First-principles data

Sn2 V1 in P6₂22 | PET-OMat-S (machine-learned potential) | formation energy 0.17 eV per atom
Co1 La2 Ni1 O5 in P1̄ | N12 (remark: doubtful: it includes the strain energy of another functional's geometry) | formation energy -2.19 eV per atom
Cr1 Mo7 W1 in Fmm2 | HSE | formation energy 0.15 eV per atom
Fe6 Ni5 Pd1 in Cmmm | MACE-MPA-0 (machine-learned potential) | formation energy -0.04 eV per atom